Sc₂Mn₂CSi₂ (I4/mmm, #139)
functional: PET-OMat-S (machine-learned potential)
formation energy: -0.61 eV per atom

HfGeSe₄ (I4₁/a, #88)
functional: hybrid DFT (HSE06)
remark: doubtful: it includes the strain energy of another functional's geometry
formation energy: -0.69 eV per atom

BaS₆ (C2/c, #15)
functional: DFT (LDA)
formation energy: -0.78 eV per atom

Ba₂SrSi₃O₉ (R3̄m, #166)
functional: hybrid DFT (HSE06)
formation energy: -2.89 eV per atom

ordered RhAl₀.₆₂₅Ga₀.₃₇₅ (P1, #1)
functional: DFT (LDA)
remark: doubtful: it includes the strain energy of another functional's geometry
formation energy: -0.82 eV per atom

ordered Cs₀.₅Rb₀.₅KLu₂P₂O (Amm2, #38)
functional: DFT (PBEsol)
formation energy: -1.50 eV per atom

ScCuGa (Pnma, #62)
functional: DFT (LDA)
remark: doubtful: it includes the strain energy of another functional's geometry
formation energy: -0.53 eV per atom

Cu2HgSiS3Se (Cm)
functional: DFT (PBEsol)
formation energy: -0.40 eV per atom

YNi₂Zn (Pmma, #51)
functional: rVV10
remark: doubtful: it includes the strain energy of another functional's geometry
formation energy: -0.42 eV per atom

Sc2CoSi2 (P4/mbm)
functional: MACE-MPA-0 (machine-learned potential)
formation energy: -0.75 eV per atom

In₂Ga₄Te₃S₃ (Cm, #8), atomically thin sheet, 1L
functional: rVV10
formation energy: -0.38 eV per atom

Hf₃TaSiC (Aem2, #39)
functional: DFT (PBEsol)
formation energy: -0.45 eV per atom